rhombohedral NdLaH6 (R-3m) (biaxially strained by +0.75% in the (0001) plane) was studied in DFT (LDA), where its magnetic moment equals 0.39 μB per atom.